Simulation summary

[r²SCAN] SrZnO2 (P3121): r²SCAN adhesion energy per unit area on silver (111) = 0.67 J/m^2, r²SCAN-calculated excess energy per unit area of the interface with Ag(111) = 1.20 J/m^2, r2SCAN wetting ratio with Ag(111) = 0.37
[r2SCAN+rVV10] Mg3Sb2(10-11) (P-3m1) with a ScS(100) (Fm-3m) overlayer: shortest film–substrate distance = 2.56 Å, interface dipole = -0.270 eV
[r2SCAN+rVV10] GaN(110) (F-43m) with a BeTe(110) (F-43m) overlayer: work of separation W_sep = 1.13 J/m^2, shortest film–substrate distance = 1.57 Å, interface dipole = 0.345 eV
[r2SCAN+rVV10 with HSE06 band edges] Mg(0001) (P63/mmc) on an AgInS2(101) (I-42d) substrate, fit 4 (remark: this method failed a lab check: a barrier's change between two metals on one substrate): φ_Bn = -0.168 eV, φ_Bp = 1.62 eV
[r2SCAN+rVV10 with HSE06 band edges] PbS(100) (Fm-3m)/GaGeTe(0001) (R-3m) interface, fit 2: valence band lineup (film measured from the substrate) = 0.301 eV, conduction band lineup (film measured from the substrate) = -0.0594 eV
[r2SCAN+rVV10] Fm-3m MgO(100) on P63/mmc K3Sb(10-11): work of separation W_sep = 0.282 J/m^2, shortest film–substrate distance = 2.74 Å, interface dipole = 0.375 eV
[r2SCAN+rVV10] Te(10-10) (P3121) with an AgCoO2(10-12) (P63/mmc) overlayer: work of separation W_sep = 1.01 J/m^2, shortest film–substrate distance = 2.00 Å, interface dipole = 0.837 eV
[r2SCAN+rVV10] Na2PtO2(011) (Immm) with a Ti6Ge5(110) (Ibam) overlayer (remark: this method failed a lab check: work of separation): work of separation W_sep = 0.946 J/m^2
[a dielectric-dependent hybrid with spin–orbit coupling] Ba0.5Pb0.5ZrO3/PbHfO3 on Ba0.5Pb0.5ZrO3(001): valence band lineup (first layer measured from the second layer) = -0.284 eV, calculated band gap E_g of the first layer = 4.39 eV, calculated band gap E_g of the second layer = 3.01 eV
[r2SCAN+rVV10] IrSb3(110) (Im-3) with a Ca(110) (Fm-3m) overlayer: shortest film–substrate distance = 2.67 Å
[r2SCAN+rVV10] Ta2AlC(0001) (P63/mmc) with a WB(001) (I41/amd) overlayer: work of separation W_sep = 6.04 J/m^2, shortest film–substrate distance = 2.24 Å, contact potential difference Φ(film) − Φ(substrate) = -0.458 eV
[r2SCAN+rVV10 with HSE06 band edges] MgS(100) (Fm-3m)/In2S3(001) (I41/amd) interface: valence band lineup (film measured from the substrate) = 0.235 eV, conduction band lineup (film measured from the substrate) = 2.14 eV